* CHCHCC* on Ir(100): rev-vdW-DF2 (remark: this method missed its lab check) formation energy (reference species: CH4(g), H2(g)) 3.60 eV